Computed values

subsurface interstitial N under the Si/Ti-terminated C54-TiSi2(131) surface, axes a < b < c, the most weakly bound atom of an adsorbed layer of 5.4 N atoms/nm² (4 per cell), with the others left on the surface, most stable site 2.15 to 4.3 Å deep
functional: rev-vdW-DF2
height of N above the clean surface's top atoms: -3.17 Å
distance from N to the nearest Si: 1.74 Å
distance from N to the nearest Ti: 1.91 Å
distance from N to the nearest other N of the layer: 4.82 Å
Bader charge of N: -2.07 e

interstitial N in the subsurface of Al-terminated NiAl(100), the most weakly bound atom of an adsorbed layer of 10.6 N atoms/nm² (7 per cell), with the others left on the surface, most stable site 2.15 to 4.3 Å deep
functional: rev-vdW-DF2
height of N above the clean surface's top atoms: -2.61 Å
distance from N to the nearest Ni: 1.95 Å
distance from N to the nearest Al: 1.96 Å
distance from N to the nearest other N of the layer: 4.28 Å
Bader charge of N: -2.16 e

adatom of nitrogen on the CoSi(100) surface terminated by a mixed cobalt–silicon layer, 1.3 N atoms/nm², most stable site
functional: rev-vdW-DF2
height of N above the clean surface's top atoms: 0.55 Å
distance from N to the nearest Si: 1.72 Å
distance from N to the nearest Co: 2.05 Å
Bader charge of N: -1.82 e

adsorbed N atom on ZrSi₂(021) with Si termination, axes c < a < b, the most weakly bound atom of an adsorbed layer of 9.8 N atoms/nm² (6 per cell), with the others left on the surface, most stable site
functional: rev-vdW-DF2
remark: the layer reconstructs the surface, and other reconstructions may be lower
height of N above the clean surface's top atoms: -0.31 Å
distance from N to the nearest Si: 1.70 Å
distance from N to the nearest Zr: 2.18 Å
distance from N to the nearest other N of the layer: 2.89 Å
Bader charge of N: -2.01 e

the transition state for diffusion of N into the Sc-terminated ScSi(010) surface, axes c < a < b, the most weakly bound atom of an adsorbed layer of 5.2 N atoms/nm² (3 per cell), with the others left on the surface, between its most stable site up to 2.15 Å deep and that 2.15 to 4.3 Å deep
functional: rev-vdW-DF2
height of N above the clean surface's top atoms: -2.84 Å
distance from N to the nearest Si: 1.74 Å
distance from N to the nearest Sc: 2.01 Å
distance from N to the nearest other N of the layer: 3.67 Å
Bader charge of N: -1.90 e

subsurface interstitial N under the Si-terminated MnP-type RhSi(011) surface, axes b < a < c, the most weakly bound atom of an adsorbed layer of 10.1 N atoms/nm² (8 per cell), with the others left on the surface, most stable site 2.15 to 4.3 Å deep
functional: rev-vdW-DF2
remark: a whole plane shifted sideways, so it may depend on the slab's size; metastable, as a structure with a displaced host atom lies lower
height of N above the clean surface's top atoms: -3.88 Å
distance from N to the nearest Si: 1.77 Å
distance from N to the nearest Rh: 1.99 Å
distance from N to the nearest other N of the layer: 4.47 Å
Bader charge of N: -2.00 e